{"formula": "BeZn₂Se₂Te(112̄0)", "sg": "P3m1", "case": "d_slab = 8.0 Å", "xc": "HSE12s", "calculated smallest direct gap [eV]": 3.077}